| Compound | Symmetry | System | Theory | Remark | Result |
|---|---|---|---|---|---|
| α-PdCl2 (110) surface | - | reaction Pd(CF3COO)* + Cl* → Pd vacancy + PdCl(CF3COO)(g) at a top Pd atom (originally bonded to 4 Cl), in-plane supercell area: 1.55 nm2 | RPBE//r2SCAN+rVV10 | not checked against measurements | desorption energy of the etching product 2.04 eV |
| ScAl | Pm-3m | Zr migration by the vacancy mechanism, on Sc's site, paired with a vacancy of Sc | PBEsol on r2SCAN geometries | not checked against measurements; the whole cell distorts, so it may depend on the cell's size; activation energies built on it missed their lab check | migration energy for three-dimensional diffusion 1.72 eV; highest saddle-point energy for solute jumps, relative to the most stable solute–vacancy pair 1.72 eV |
| HfO2 | Pca21 | polar orthorhombic structure, axes b < c < a, in tension along [010], other stresses relaxed | r²SCAN | on a coarse k-mesh that may miss the band edges | Eg at σ_max(r2SCAN) 3.91 eV |
| atomic O on Al–Co-terminated CoAl(110) in the presence of 3.3 adsorbed Al(CH3) per nm² | - | periodic surface cell of 0.91 square nanometres | optB88-vdW//rev-vdW-DF2 | the same calculation in rev-vdW-DF2 missed its lab check on clean surfaces; the program warned about an electronic state | formation energy w.r.t. H2O(g) + H2(g) -0.97 eV; E_ads − E_ads(clean surface), positive if weaker -0.05 eV |
| niobium cluster containing 6 atoms, supported on titanium(0001) | - | most stable three-dimensional or standing geometry | GGA-PBEsol | the program warned about an electronic state; the slab's magnetism may be an artefact | minimum Nb-Nb interatomic distance in the cluster 2.58 Å; shortest bond length to surface Ti 2.46 Å; cluster net spin magnetic moment from Hirshfeld analysis 0.0 μ_B; E_adh, frozen free-cluster reference (positive = bound) 19.39 eV |
| hcp-Ru STGB (11-21)[1-100] with Ge solute | - | one segregated atom for every 0.84 nm² of boundary | r²SCAN | only its sign was checked against measurements; the host has moments that may be an artifact | Rice-Wang change in cleavage work per impurity atom (negative when embrittling), impurity left in place on cleavage -1.81 eV; change in the Griffith work of interfacial separation due to the solute (solute left at the site where cleavage finds it) -0.35 J/m^2 |
| In-Ga-Zn oxide (amorphous, 1:2:1 metal atomic ratio) | - | O atom (of those within 4 Å) whose 1s level changes most at an O vacancy holding one H (charge +1) | r2SCAN ΔSCF | not checked against measurements; a learned potential made the glass; some sites include a lasting rearrangement of the glass | site-to-site variation (1σ) in the O 1s core-level shift across 24 sites 0.46 eV |
| amorphous ternary oxide containing gallium and zinc in a mole ratio of 2 to 1 | - | Zn atom (bonded to 4 O; 3.60 Å from the defect) at an O vacancy holding two H (charge 0; as two H on metals; the missing O was bonded to 2 Ga and 2 Zn; nearest metals Ga at 2.2 Å, Ga at 2.4 Å, Zn at 2.5 Å, Zn at 2.6 Å and Ga at 3.6 Å) | HSE06 on r2SCAN geometries | such values missed their lab check; a learned potential made the glass | ⁶⁷Zn quadrupolar coupling constant C_Q 26.2 MHz |